Calculated properties

Calculations on CdHgMgZnSe4 [Aem2, #39] with r²SCAN (remark: doubtful: it includes the strain energy of another functional's geometry) yield an energy of mixing from CdHgZn2Se4 and CdHgMg2Se4 in the Pmm2 structure of 0.796 meV/atom.